DFT results

| crystal | case | method | remark | result |
|---|---|---|---|---|
| α-cristobalite SiO2(101) with 4.9 Q³ silanols/nm² | Al atom (in CH5AlN; bonded to N and C, and to 2 O of the surface) of the adsorbed product of the step O-AlMe2* + NH3 → O-AlMe(NH2)* + CH4 (earlier: AlMe3 monomer binds at O-H and loses Me as CH4), adsorbed at a surface density of 0.61 × 10¹⁴ per cm² | HSE06 ΔSCF on r2SCAN+rVV10 geometries | its lab check passed, but had no case like this; its calibration, in a metal, may not carry over; the product may have lower forms | Al 2p3/2 core-level binding energy (CLBE, from the surface's pre-adsorption vacuum level, aligned to one measured peak) 79.46 eV |
| bare α-Al2O3(0001) | surface Al atom (bonded to 3 O, and to N of the adsorbate; 0.3 Å above the adsorbate-free surface's top heavy atom) beside intact adsorbed HNMe2, coverage 0.73 per nm² | PBEsol ΔSCF on r2SCAN+rVV10 geometries | its calibration, in a metal, may not carry over | Al 2p3/2 core-level binding energy (CLBE, from the surface's pre-adsorption vacuum level, aligned to one measured peak) 78.10 eV |
| clean RuAl(110) surface | surface Al atom (bonded to 6 Ru and 3 Al, and to N of the adsorbate; 0.2 Å above the adsorbate-free surface's top heavy atom) beside intact adsorbed ZrCp(NMe2)3, adsorbed at a surface density of 1.00 × 10¹⁴ per cm² | PBEsol ΔSCF on r2SCAN+rVV10 geometries | its lab check passed, but had no case like this; its calibration, in a metal, may not carry over | Al 2p3/2 core-level binding energy (CLBE, Fermi-level reference, aligned to one measured peak) 72.28 eV |
| bare NiAl(110) | surface Al atom (bonded to 6 Ni and 2 Al, and to N of the adsorbate; 0.3 Å above the adsorbate-free surface's top heavy atom) beside intact adsorbed HNEt2, coverage 1.08 per nm² | PBEsol ΔSCF on r2SCAN+rVV10 geometries | its lab check passed, but had no case like this; its calibration, in a metal, may not carry over | Al 2p3/2 core-level binding energy (CLBE, Fermi-level reference, aligned to one measured peak) 72.76 eV |
| clean AlN(10-10) surface | Al atom (bonded to 3 C, and to N of the surface) of intact adsorbed AlMe3, adsorbed at a surface density of 1.08 × 10¹⁴ per cm² | HSE06 ΔSCF on r2SCAN+rVV10 geometries | its lab check passed, but had no case like this; its calibration, in a metal, may not carry over; at best metastable, as a reacted form is lower | Al 2p3/2 core-level binding energy (CLBE, from the surface's pre-adsorption vacuum level, aligned to one measured peak) 77.73 eV |
| clean Cu(111) | Al atom (in C4H13AlN; bonded to 2 H and N, and to 3 Cu of the surface) of reacted AlH3(NEtMe2) (split into C4H13AlN (on Cu) and H (on Cu)), adsorbed at a surface density of 1.14 × 10¹⁴ per cm² | PBEsol ΔSCF on r2SCAN+rVV10 geometries | its lab check passed, but had no case like this; its calibration, in a metal, may not carry over; other products may be lower | Al 2p3/2 core-level binding energy (CLBE, Fermi-level reference, aligned to one measured peak) 72.96 eV |
| clean Mo(110) | Al atom (in AlCl; bonded to Cl, and to 4 Mo of the surface) of reacted AlCl3 (split into AlCl (on Mo) and 2 × Cl (on Mo)), adsorbed at a surface density of 0.89 × 10¹⁴ per cm² | RPBE ΔSCF on r2SCAN+rVV10 geometries | its lab check passed, but had no case like this; its calibration, in a metal, may not carry over; other products may be lower | Al 2p3/2 core-level binding energy (CLBE, Fermi-level reference, aligned to one measured peak) 72.55 eV |